First-principles data

Q: What does r²SCAN give for an O atom (bonded to 2 Ga and 2 Zn; to 2 Ga and 1 Zn without the defect; 3.01 Å from the defect) at an O vacancy (charge 0; the missing O was bonded to 2 Ga and 1 Zn; nearest metals Ga at 1.6 Å, Zn at 1.8 Å, Ga at 2.3 Å, Ga at 2.5 Å and Zn at 3.4 Å) in amorphous Ga-Zn oxide (Ga:Zn = 2:1) (remark: such values missed their lab check; a learned potential made the glass)?
A: The quadrupole coupling C_Q of ¹⁷O is -2.58 MHz and the field-gradient asymmetry η is 0.61.